DFT results

* polar orthorhombic (Pca21) Hf<sub>0.5</sub>Zr<sub>0.5</sub>O<sub>2</sub> with La on 6.25% of the cation sites and compensating vacancies on 1.56% of the O sites, (111) layer, +2% biaxial strain, one quasi-random Hf<sub>15</sub>Zr<sub>15</sub>La<sub>2</sub>O<sub>63</sub> structure, lowest polarization-inversion path found with no constraint on the path, 32 formula units: LDA (remark: not checked against measurements) ferroelectric switching energy barrier 14.3 meV per formula unit